An O atom (bonded to 1 Ga and 2 Zn; to 1 Ga and 3 Zn without the defect; 3.53 Å from the defect) at interstitial H (charge -1; as a hydroxyl; nearest metals Ga at 2.3 Å, Ga at 2.4 Å, Zn at 2.6 Å, Zn at 2.6 Å and Zn at 2.6 Å) in In-Ga-Zn oxide (amorphous, 2:1:1 metal atomic ratio) was studied in r2SCAN (remark: not checked against measurements; a learned potential made the glass; it may ionize in a larger cell; metals trap two of the electrons, and in HSE06 such forms are almost never as stable as charge +1; without the cell's charged background, about 0.2 eV higher per unit of positive charge; with the core hole its sign may differ), where its O 1s BE shift (initial state only) vs. mean O BE of the defect-free film equals 0.00 eV and its defect-induced initial-state shift in the O 1s binding energy of the same atom equals 0.12 eV.

Within r2SCAN, an O atom (bonded to 3 In and 1 Ga; 3.32 Å from the defect) at an O vacancy holding one H (charge +1; as H on metal; the missing O was bonded to 4 In; nearest metals In at 2.2 Å, In at 2.3 Å, In at 2.5 Å, In at 2.5 Å and Ga at 3.5 Å) in underdense amorphous InGaZnO₄ of density 5.53 g/cm³ (remark: not checked against measurements; a learned potential made the glass; without the cell's charged background, about 0.2 eV higher per unit of positive charge; with the core hole its sign may differ) is found to have an O 1s BE shift (initial state only) vs. mean O BE of the defect-free film of 0.73 eV and a defect-induced initial-state shift in the O 1s binding energy of the same atom of 0.11 eV.